Computed values

RuH2(PF3)2(a) → RuH(PF3)2(a) + H(a) on the (110) face of CsCl-prototype RuSi terminated by both Ru and Si by optB88-vdW//rev-vdW-DF2 (remark: the same calculation in rev-vdW-DF2 missed its lab check) -> Ea from the adsorbed reactant 0.36 eV
single hydrogen atom at an oxygen vacancy site in amorphous In-Ga-Zn oxide, cation ratio In:Ga:Zn = 2:1:2, n-type limit (EF at the CBM), references ½O2 and ½H2 by hybrid DFT (HSE06) (remark: a learned potential made the glass; not checked against measurements; some of its traps are shallow in r2SCAN, and may ionise in a larger cell) -> SD of E_form over sites (charge state -1) 0.49 eV
Ga2O3 in the amorphous state, O atom (bonded to 3 Ga at 1.81 to 1.94 Å) (the lower in coupling of 2 such), quenched, defect-free, sample ID 1 by LAK on r²SCAN geometries (remark: such values missed their lab check; a learned potential made the glass) -> ¹⁷O QCC (C_Q) 4.21 MHz
GeS2 in the amorphous state, reaction Ge-S + H2O → Ge-OH + H-S of one molecule with one Ge-S bond, mean of representative bonds, n = 3 by PBE0-D3(BJ) on r²SCAN+rVV10 geometries (remark: barely checked against measurements; a learned potential made the glass; probably about 0.2 eV too low, to judge by coupled cluster on molecules; a higher saddle may lie on the way; at some sites a higher saddle may lie on the way; at some sites it includes the molecule's move from another atom, where it may react more easily) -> transition-state energy above the molecule's lowest state beside the bond 1.03 eV
InGaZnO4 in a low-density amorphous state at 5.53 g/cm³, In atom (bonded to 6 O; 3.75 Å from the defect) at interstitial H (charge -1; as H on metal; nearest metals Zn at 1.7 Å, In at 1.9 Å, Zn at 3.0 Å, Ga at 3.3 Å and Ga at 3.5 Å) by DFT (r2SCAN) (remark: not checked against measurements; a learned potential made the glass; usually not the lowest form at this charge; without the cell's charged background, about 0.2 eV higher per unit of positive charge; with the core hole its sign may differ) -> ΔEB(In 1s, initial state) with respect to the pristine-film In average -0.44 eV, initial-state ΔBE(In 1s) vs. the same atom without the defect -0.23 eV
a shorted capacitor of wurtzite AlN (0001) between RhAl(110) electrodes, 8 cation planes thick, CsCl-type RhAl strained to fit the film, abrupt single-domain model by PBEsol on r²SCAN+rVV10 geometries (remark: not checked against measurements; the electrode is strained by up to 6.4%; sensitive to the k-mesh) -> out-of-plane electric field in the film (negative when opposite to the polarization) -0.9 MV/cm
gas-phase reaction CH3N(CH3)CCH → CH3NCCH + CH3 by ωB97M(2)//PBE0-D3(BJ) -> ΔH_298K of reaction 289.9 kJ mol⁻¹
amorphous phase of In-Ga-Zn-O with 5:1:6 cation stoichiometry, O atom (neighbours Zn at 1.93 Å (which has 4 O), Zn at 1.94 Å (4 O), In at 2.17 Å (5 O), In at 2.44 Å (6 O); 2.37 Å from the defect) at interstitial H (charge 0; as H on metal; nearest metals Zn at 1.8 Å, Zn at 1.8 Å, In at 2.1 Å, Zn at 2.9 Å and In at 3.5 Å) by LAK on r²SCAN geometries (remark: a learned potential made the glass; the structure isn't a minimum in HSE06; this form is never the stable one in HSE06) -> s-orbital spin population in the atom's PAW sphere 0.004 electrons, on-site p spin magnetisation within the PAW radius 0.128 electrons
amorphous Al2O3 with 7.2 OH/nm², reaction O-H* + Hf(MeCp)2Me(OMe) → O-Hf(MeCp)2Me* + MeOH (Hf(MeCp)2Me(OMe) = methoxo(methyl)bis(methylcyclopentadienyl)hafnium), 2.22 nm² surface unit cell, gas-phase pressure of 10 Pa by transition-state theory on HSE06-D3(BJ)//r²SCAN+rVV10 (remark: r2SCAN+rVV10 missed its lab check on sticking probabilities; a lower path may exist; includes a rearrangement of the surface; one patch of a glass that a learned potential made; the slab has a lower form; with estimated vibrations) -> log10 of the net turnover frequency in s⁻¹ at 150 °C, neglecting competing reactions 3.8, log10 of the net turnover frequency in s⁻¹ at 250 °C, neglecting competing reactions 2.4, log10 of the net turnover frequency in s⁻¹ at 350 °C, neglecting competing reactions 1.3, log10 of the net turnover frequency in s⁻¹ at 450 °C, neglecting competing reactions 0.5
4-monolayer-thick MoS2 film stacked AbA/BcB/AbA/BcB from bottom to top, site order bottom to top, uppercase = anion, symmetric double-gate doping, Tel = 300 K, fixed ions by r²SCAN+rVV10 (remark: not checked against measurements) -> fraction of free carriers localised on layer 1 from the bottom at an electron concentration of 0.3×10¹³ cm⁻² 0.35, fraction of free carriers localised on layer 2 from the bottom at an electron concentration of 0.3×10¹³ cm⁻² 0.13, fraction of free carriers localised on layer 3 from the bottom at an electron concentration of 0.3×10¹³ cm⁻² 0.39, fraction of free carriers localised on layer 4 from the bottom at an electron concentration of 0.3×10¹³ cm⁻² 0.12, fraction of free carriers localised on layer 1 from the bottom at an electron concentration of 1×10¹³ cm⁻² 0.38, fraction of free carriers localised on layer 2 from the bottom at an electron concentration of 1×10¹³ cm⁻² 0.11
hydroxylated ZrO2(-111) in the monoclinic phase, with 4.5 bridging OH/nm², reaction [C5H7O2]* + Ru(tmm)(CO)3 → [C5H7O2]Ru(tmm)(CO)2* + CO (Ru(tmm)(CO)3 = tricarbonyl(trimethylenemethane)ruthenium) at a full inhibitor layer of acetylacetone (enol) (bound by Hacac + OH* → C5H7O2* + H2O; 3.0 per nm²), less one molecule per cell,, 1.33 nm² surface unit cell, gas-phase pressure of 10 Pa by transition-state theory on r²SCAN+rVV10 (remark: not checked against measurements; from a constrained structure, not a true saddle; the reference layer relaxed to a lower form; with estimated vibrations) -> log10 of the net turnover frequency in s⁻¹ at 150 °C, neglecting competing reactions -22.5, log10 of the net turnover frequency in s⁻¹ at 250 °C, neglecting competing reactions -18.3, log10 of the net turnover frequency in s⁻¹ at 350 °C, neglecting competing reactions -15.4
cleavage of the Si–N bond of the silicon nitride cluster model Si(NH2)2F-NHSiH3 by H3PO4 in aqueous solution, 2 extra explicit H2O, [etchant] = 1 M, associative pathway by PBE0-D3(BJ)/SMD//B3LYP-D4 (remark: this method missed its lab check) -> complexation free energy at 25 °C (reactant complex minus separated reactants) -7.3 kJ mol⁻¹, relative Gibbs energy of TS1 (Si-O formation, 25 °C, separated reactants taken as zero) 2.8 kJ mol⁻¹, Gibbs free energy of the first intermediate (adduct) relative to the separated reactants at 25 °C -44.8 kJ mol⁻¹, free energy of the second transition state (2 hydrogen transfers) with respect to the isolated reactants at 25 °C -39.2 kJ mol⁻¹, G(INT2, adduct) − G(separated reactants) at 25 °C -65.8 kJ mol⁻¹, relative Gibbs energy of the third transition state (Si-O bond formation, 25 °C, separated reactants = 0) -42.7 kJ mol⁻¹
(2×1)-reconstructed Si(100) with one H on every dimer atom after H→F exchange of 5.1 per nm², 1.18 nm^2 surface supercell by RPBE//r²SCAN+rVV10 (remark: r2SCAN+rVV10 missed its lab check on level shifts) -> vacuum level offset between the modified and unmodified surfaces (modified minus unmodified), referenced to the bulk-like region of the slab 1.12 eV
orthorhombic disilicon dinitride oxide (Si2N2O) [Cmc21], nitrogen–silicon divacancy, charge +1, spin 1, about C1 symmetry, nucleus: Si with 1 O at 1.61 Å and 3 N at 1.70 to 1.95 Å, 6.61 Å from the atom with the most spin by DD-PBE0 on HSE06 geometries -> atomic spin population (Voronoi partitioning) 0.011 electrons
wurtzite-structure Al0.67Sc0.33N with 8.33% of its cation sites occupied by Ga, (0001) film, -3% biaxial strain, one Al28Sc16Ga4N48 SQS by DFT (PBEsol) (remark: not checked against measurements) -> a 3.173 Å, unit-cell edge c 5.188 Å
dissociative electron attachment to gas-phase MnO2F yielding O⁻ and MnOF by PBE0-D3(BJ)//ωB97X-D3(BJ) (remark: not checked against measurements; a ground state's spin is unsure) -> thermochemical threshold at 0 K 1.97 eV
bare Pt(111), reaction Hf(NMe2)4 → C8H23HfN4* + H* (by C-H scission; Hf(NMe2)4 = tetrakis(dimethylamido)hafnium) at a full inhibitor layer of butanethiol (bound by BuSH → C4H9S* + ½ H2; 5.4 per nm²), less one molecule per cell,, 1.67 nm² cell by r²SCAN+rVV10 (remark: not checked against measurements; an unconfirmed saddle) -> energy of the transition state with respect to the separated reactants 1.00 eV, transition-state energy relative to the adsorbed state 1.76 eV, transition-state energy difference between the inhibited and uninhibited surfaces (inhibited − uninhibited, each at its best site) 4.53 eV
amorphous phase of In-Ga-Zn-O with 5:1:3 cation stoichiometry, O atom (of a hydroxyl; neighbours In at 2.24 Å (which has 6 O), In at 2.31 Å (5 O), In at 2.33 Å (6 O); H at 0.982 Å; 0.98 Å from the defect) at interstitial H (charge -1; as a hydroxyl; nearest metals In at 2.4 Å, In at 2.6 Å, In at 2.6 Å, Ga at 2.7 Å and In at 3.0 Å) by LAK on r²SCAN geometries (remark: such values missed their lab check; a learned potential made the glass; the structure isn't a minimum in HSE06; it may ionize in a larger cell; metals trap two of the electrons, and in HSE06 such forms are almost never as stable as charge +1) -> ¹⁷O QCC (C_Q) -5.42 MHz, ηQ 0.38
pseudomorphic Pt/Pd(111) by r²SCAN+rVV10 (remark: this method missed its lab check on wetting; the program warned about an electronic state; the slab's magnetism may be an artefact) -> formation energy per atom of monolayer 2 relative to the unstrained bulk metal 0.07 eV, formation energy per atom of monolayer 3 relative to the unstrained bulk metal 0.00 eV, energy change per atom on swapping the first monolayer with the substrate's outermost layer 0.01 eV
amorphous SiO2 with 4.1 OH/nm², reaction O-[C4H12NSi]* + TiCl4 → O-TiCl3* + [C4H12NSi]Cl at a full inhibitor layer of bis(dimethylamino)dimethylsilane (bound by SiMe2(NMe2)2 + H* → SiC4H12N* + C2H7N; 2.1 per nm²), 1.45 nm² surface unit cell, gas-phase pressure of 10 Pa by transition-state theory on rev-vdW-DF2//r²SCAN+rVV10 (remark: not checked against measurements; one patch of a glass that a learned potential made; the slab has a lower form; with estimated vibrations) -> log10 of the rate constant from the adsorbed state in s⁻¹ at 250 °C -2.4
Cu_i in amorphous W39Si23N38, initial guess: largest voids, structure relaxed, mean across sites by DFT (r2SCAN) (remark: not checked against measurements; a learned potential made the glass) -> incorporation energy with respect to bulk Cu 0.33 eV
W(110) with 0.9 Cl per nm² on its terrace, etch step *WCl4 + *Cl → WCl5(g) (the W is an adatom, and takes Cl from the terrace), 1.13 nm² cell by r²SCAN+rVV10 (remark: not checked against measurements; its electronic state is in doubt) -> energy change to the adsorbed product in its lowest-energy binding mode found 0.88 eV
SrF2(111), reaction Sr* + 2 F* + 2 H(Me2amd)(g) → Sr vacancy + Sr(Me2amd)2(g) + 2 HF(g) (Me2amd = N,N'-dimethylacetamidinate) at a top Sr atom (originally bonded to 7 F), 1.29 nm^2 surface supercell by r²SCAN+rVV10 (remark: this method missed its lab check on which materials etch) -> net reaction energy per atom removed 7.64 eV
wet-etch step in which aqueous OH⁻ breaks the Ge-O bond of the SiGe oxide model GeF3-OSiH3, 3 extra explicit H2O, [etchant] = 1 M, associative pathway by LC-ωPBE-D3(BJ)/SMD//B3LYP-D4 (remark: this method missed its lab check; no saddle was found, so a constrained structure stands in for it; in ωB97M-V/SMD it lies below a neighboring minimum, so is no barrier from that side) -> G(TS1) − G(separated reactants) for Ge–O bond formation with H transfer at 25 °C 38.5 kJ mol⁻¹